Calculated properties

## amorphous InGaZnO4, Ga atom (neighbours O at 1.85, 1.87 and 1.92 Å; nearest metal Zn at 3.12 Å; 1.91 Å from the defect) with the most spin in its sphere at an O vacancy holding one H (charge 0; as H on metal; the missing O was bonded to 2 Ga and 1 Zn; nearest metals Zn at 1.8 Å, Ga at 1.9 Å, Ga at 1.9 Å, Zn at 3.2 Å and In at 3.3 Å)
r²SCAN results
remark: a learned potential made the glass; it may ionize in a larger cell; this form is never the stable one in HSE06
integrated s spin density within the atom's PAW sphere: 0.162 electrons
p component of the local spin magnetization in the PAW sphere: 0.122 electrons
d-projected spin population within the atomic PAW sphere: 0.001 electrons